Simulation summary

Ba4N2HCl in R-3m, #166 by r2SCAN meta-GGA → V/N 25.8 Å3/atom